Simulation summary

* tetragonal Ti2ZnAl (#123): linear response in r2SCAN electron-phonon coupling λ in r2SCAN 0.39